DFT results

According to DFT-PBEsol, orthorhombic Ba2AlVO6 [Pmm2, No. 25] has a crystal density of 6.180 g cm⁻³, a nearest-neighbor distance averaged over all atoms of 2.013 Å, a cell parameter a of 3.838 Å, a lattice constant b of 7.804 Å, a lattice parameter c of 4.024 Å and an average distance from the Al site to its 6 nearest neighbors of 2.002 Å.